First-principles data

Calculations on the Hf₆NiSe₂ (101̄0) surface [P6̄2m, no. 189] (d_slab = 19.0 Å) with PET-OMat-S (machine-learned potential) yield a surface energy of 1.00 J m-2.
Calculations on the (10-10) surface of ZrTa2 [P63/mmc] (9.6 Å film) with PET-MAD-S 1.6 (machine-learned potential) yield a surface energy of 2.33 J m-2.